Computed values

With r2SCAN meta-GGA, we obtain for CaPt2Al2 (No. 139) an absorption cross section per particle volume (C_abs/V) for a small sphere immersed in water, 400 to 700 nm of 31 μm²/μm³ and an absorption cross section per particle volume (C_abs/V) for a small sphere immersed in water, 700 to 1350 nm of 3.7 μm²/μm³.